Computed values

We ran PET-OMat-S (machine-learned potential) on PdAgSn₆ [#2] and found that its formation energy per atom is -0.10 eV atom⁻¹.
We ran r2SCAN meta-GGA on Ta₂MoO₈ [#35] and found that its formation energy per atom is -2.73 eV atom⁻¹.
We ran r2SCAN meta-GGA on RbLi₂BrCl₂ [#71] and found that its formation energy per atom is -2.06 eV atom⁻¹.
We ran rev-vdW-DF2 on Sn₂CdO₃ [#31] and found that its formation energy per atom is -1.19 eV atom⁻¹.